1. wollastonite (CaSiO3) (space group P-1): r2SCANh static dielectric constant κ 7 [lab value: static permittivity = 6.6 (wollastonite)]
2. orthorhombic calcium yttrium selenide Ca3YSe4 (space group Cmmm, No. 65): r2SCAN+rVV10, for the best-conducting or the mean polarisation photon energy at which the interband ε2 reaches 1 for the best-conducting or the mean polarization 3.67 eV, lowest plasmon resonance energy (max-conductivity or avg. polarization) 1.51 eV
3. Zn2Sn2Sb3P (space group C2): HSE06 calculated bandgap 0.6 eV
4. AgCdGaTe3 (space group I-42d), pair: Ag Cd: a learned potential, in random cells that it relaxed and DFT didn't ordering energy from a machine-learning potential, with cells relaxed by the potential rather than by DFT 24 meV atom⁻¹
5. CdI2-type MgBr2 (space group P-3m1): HSE06+D3 formation energy per atom -1.7 eV per atom [lab value: formation enthalpy = -123.7 kcal/mol (CdI2 type, 298 K)]
6. monoclinic silver scandium tungsten oxide AgScW2O8 (space group C2/m, No. 12): HSE06 formation energy per atom -2.2 eV per atom
7. hexagonal scandium aluminum boride ScAl2B6 (space group P6/mmm, No. 191): r2SCAN mean atomic volume 9 Å3/atom
8. tetragonal strontium tantalum niobium oxide Sr2TaNb4O9 (space group P4/mmm, No. 123): r2SCAN ρ_calc 6.98 g/cm^3, formation energy with respect to competing phases 8 meV atom⁻¹, E_coh 6.75 eV per atom, total DOS at the Fermi energy 0.14 per eV per atom
9. rocksalt strontium oxide: r2SCAN negative of the reaction energy with ice 0.78 eV per molecule, mass of H₂O taken up from ice in the first step relative to the material's initial mass 17.4 %
10. orthorhombic potassium zirconium oxide K2Zr2O5 (space group Pnna, No. 52): r2SCAN magnetic moment 0.0 μ_B/atom
11. orthorhombic lithium nickel oxide LiNi2O4 (space group Imma, No. 74): r2SCANh formation energy per atom -1.4 eV per atom
12. BaSr8Ca4 (space group I4/m): PBEsol bulk modulus K 13 GPa
13. orthorhombic NiMnO2(OH) (space group Cmc2_1, No. 36): HSE06 calculated bandgap 3.7 eV
14. MnV2O5 (space group Cmcm): Boltzmann equation in the hybrid HSE06 off-diagonal share of the lattice thermal conductivity at 300 K in an HSE06 BTE calculation 5.91 %, average phonon linewidth-to-frequency ratio at 300 K from the Boltzmann transport equation with HSE06 2.53 %
15. monoclinic calcium thulium telluride CaTm2Te4(111) surface (space group P2/m, No. 10): r2SCAN γ_surf 0.4 J/m^2
16. tetragonal ZnAlBS4 (space group I-4, No. 82): strained cells' stresses (r2SCAN) longitudinal modulus used as AMSET input 117 GPa